Computed values

Task: estimate the LDA result for TaSiGe (space group P3_112).
Answer: density of states N(E) averaged over approximately E_F ± 0.2 eV 0.355 states/eV per atom

Q: What does SCAN give for Lu2Mo2C3 (space group C2/m)?
A: The density of states N(E) averaged over approximately E_F ± 0.2 eV is 0.297 states/eV per atom.

Task: estimate the LDA result for Hf3VNi4 (space group P4/mmm).
Answer: density of states N(E) averaged over approximately E_F ± 0.2 eV 1.098 states/eV per atom, highest spin moment of any atom 0.000 μ_B and spin polarization P close to the Fermi level 4.95 %

Q: What does r2SCAN give for Ir7Al3 (space group C2/m) (-2% biaxial strain in the (010) plane)?
A: The density of states N(E) averaged over approximately E_F ± 0.2 eV is 0.419 states/eV per atom, the energy relative to the unstrained structure is 17.78 meV per atom and the average in-plane stress (tensile positive) is -10.67 GPa.

Q: What does HLE17 give for Sn6Pb2O (space group P-3m1)?
A: The density of states N(E) averaged over approximately E_F ± 0.2 eV is 0.579 states/eV per atom.

Task: estimate the r2SCAN result for CaMg2Ir (space group Cmcm).
Answer: density of states N(E) averaged over approximately E_F ± 0.2 eV 0.385 states/eV per atom

Q: What does r2SCAN give for Ta5Nb (space group P-3m1) (uniaxially strained by -1.5% along [0001])?
A: The density of states N(E) averaged over approximately E_F ± 0.2 eV is 1.193 states/eV per atom, the energy relative to the unstrained structure is 2.604 meV per atom and the longitudinal stress in uniaxial tension (+) or compression (−) is -2.955 GPa.

Q: What does r2SCAN give for CoNiFe6 (space group Cmmm) (under +4.5% shear between [010] and [100])?
A: The density of states N(E) averaged over approximately E_F ± 0.2 eV is 0.585 states/eV per atom, the spin polarization P close to the Fermi level is -55.87 %, the highest spin moment of any atom is 2.858 μ_B, the energy relative to the unstrained structure is 8.921 meV per atom and the shear stress component is 5.579 GPa.